DFT results

gaseous SiMe3(OPh) (name: trimethyl(phenoxy)silane) was studied in r2SCAN-D4//ωB97X-D3(BJ) (remark: not checked against measurements), where its vertical ionization energy equals 8.32 eV and its adiabatic ionisation energy equals 7.71 eV.
Within HISS, an O vacancy near the interface of SiO2 on 4H-SiC(11-20) (4.0 Å into the amorphous SiO2 from interface 2, at a site bonded to 2 Si) (remark: one site in one model; not converged with the cell's size; the same calculation in HSE06 missed its lab check) is found to have an E(+2/0) − E$_{V}$ in terms of the 4H-SiC valence band edge of 1.09 eV.